Calculated properties

| Crystal | Space group | Functional | Remark | Formation energy [eV per atom] |
|---|---|---|---|---|
| GeSSe | Pm | SevenNet-0 (machine-learned potential) | doubtful: it includes the strain energy of another functional's geometry | -0.21 |
| SnGe8Si3 | No. 156 | LDA | doubtful: it includes the strain energy of another functional's geometry | 0.06 |
| Sr3MoS6 | No. 12 | vdW-DF3-opt2 | doubtful: it includes the strain energy of another functional's geometry | -1.44 |
| C6H18F2N2Pd | No. 12 | mBEEF | doubtful: it includes the strain energy of another functional's geometry | -0.40 |
| LaIrGa2 | No. 63 | r2SCAN+SOC | doubtful: it includes the strain energy of another functional's geometry | -0.81 |
| Mo2PtCo5 | No. 38 | r2SCAN | - | 0.03 |
| Rh7Co | I4/mmm | r2SCAN | - | 0.01 |
| C6H8B2Se4 | No. 2 | LDA | doubtful: it includes the strain energy of another functional's geometry | 0.00 |
| Sc2MnCo3 | No. 164 | PBEsol | - | -0.21 |
| LiScHf2O6 | No. 146 | RPA@r2SCAN | doubtful: it includes the strain energy of another functional's geometry | -3.52 |
| Rh2CoPtAl4 | No. 166 | PET-OMat-S (machine-learned potential) | - | -0.90 |
| LaZnAl | No. 186 | PET-MAD-S 1.6 (machine-learned potential) | doubtful: it relaxed to a cell whose proportions differ from the given one's by over 8% | -0.49 |
| Ti5Pt4Al | P4/mmm | BLYP | doubtful: it includes the strain energy of another functional's geometry | -0.76 |
| In4NPBi2 | No. 156 | PBEsol | - | 0.17 |
| Mn5Ru | No. 38 | vdW-DF2 | - | 0.03 |
| ordered Sn1.5Ge2.5Pb3 | No. 8 | PBEsol | - | 0.21 |